Calculated properties

| compound | case | method | remark | adsorption energy E<sub>ads</sub> (negative = exothermic) [eV] |
|---|---|---|---|---|
| SiH<sub>4</sub> adsorbed on AlN(10-10) with one OH on each top Al and one H on each top N | molecularly adsorbed at 1.08 per nm² | RPBE-D3//r2SCAN+rVV10 | not checked against measurements; the surface is metastable, as it has a lower form | -0.28 |